Simulation summary

Compound & Symmetry & Method & min. internuclear distance [angstrom] \\
\hline
La5Ir2 & C2/c & r²SCAN & 2.795 \\
Ga2S2Te & Cc & HSE06 & 2.216 \\